Simulation summary

formula; system; functional; ionization energy [eV]
zinc-blende cadmium(II) oxide(1 1 0) surface; 10.6 Å thick layer; r²SCAN; 5.9